First-principles data

* Ir1 Nb1 Si1 (#216), on the lattice of NbIrGe: r2SCAN lowest optical phonon at the zone centre (negative if imaginary) 217.5 cm⁻¹